Computed values

- TiRh7 (Fm-3m), neutral Ti monovacancy (VTi), 32-atom supercell: DFT-PBEsol density of electronic states g(E) within roughly 0.4 eV on either side of the Fermi level 1.037 states/eV per atom
- TiNb7Al4C4 (P3m1): DFT-PBEsol formation energy from the elements -0.6 eV atom⁻¹
- GaAl2P2Sb (Imm2), substitutional Bi impurity at the Sb site (BiSb), 1-in-5 replacement: PET-OMAD-S (machine-learned potential) energy of substitution 0.6 eV
- MgScZr2C (P4/mmm), substitutional Si impurity at the C site (SiC), 1-in-6 replacement: BEEF-vdW (remark: doubtful: it includes the strain energy of another functional's geometry) energy of substitution 2.2 eV
- KRuTeO6 (P312), (11-20) slab, film thickness 5.2 Å: DFT-HSE06 (remark: not the ground state) mean nearest-neighbour (NN) spacing 1.890 angstrom, film thickness measured between the outermost atomic centers 4.363 angstrom, shortest nearest-neighbor distance 1.676 angstrom
- Nb2Se (C2/m), (100) slab, film thickness 13.9 Å: DFT-r2SCAN density of electronic states g(E) within roughly 0.2 eV on either side of the Fermi level 0.465 states/eV per atom
- ordered Mg0.25Hg0.75Te (R3m), (11-20) slab, film thickness 6.9 Å: DFT-r2SCAN VBM depth below vacuum 5.3 eV
- K2FeRuO6 (R3m): DFT-r2SCAN formation energy from the elements -1.4 eV atom⁻¹
- V3Cu (Cmmm), (100) slab, film thickness 9.2 Å: r2SCAN+D3(BJ) electron work function 3.8 eV
- La6CN2O3 (C2/m), neutral La self-interstitial (La_{i}), 36 atoms per supercell, pure elements as reference: DFT-PBEsol energy of formation 5.1 eV
- YOs2Si2 (I4/mmm), neutral Os self-interstitial (Os_{i}), 25-atom supercell: optB86b-vdW density of electronic states g(E) within roughly 0.4 eV on either side of the Fermi level 0.530 states/eV per atom
- LaYSc2O6 (Pmn2_1), (110) slab, film thickness 9.3 Å: DFT-r2SCAN VBM depth below vacuum 5.0 eV
- CoPtPdNi (I-4m2), neutral antisite Ni on the Pt sublattice (NiPt), 32-atom supercell: DFT-PBEsol average nearest-neighbor outward relaxation at the defect site -0.042 angstrom, displacement d_max of the most displaced host atom 0.051 angstrom
- TiPt2Cu (P4/mmm), (110) slab, film thickness 6.8 Å: DFT-PBEsol surface energy per unit area 1.7 J/m^2
- SnTe5 (P2/m), (100) slab, film thickness 21.9 Å: optPBE-vdW theoretical electronic band gap 0.0 eV
- CdHg2STe2 (C2), neutral Cd-on-S antisite, 24-atom cell, from the pure elements: DFT-PBEsol energy of formation 1.4 eV